Computed values

According to TASK, a Si vacancy with added 2 H near the interface of SiO2 on the polar faces of 4H-SiC (0.7 Å into the 4H-SiC from interface 1, the Si face, (0001), of 4H-SiC against SiO2) (remark: one site in one model; a broken-symmetry spin state; the same calculation in HSE06 missed its lab check) has a trap energy E$_T$ − E$_V$ for the 0/-1 transition, with E$_V$ of 4H-SiC of 1.07 eV.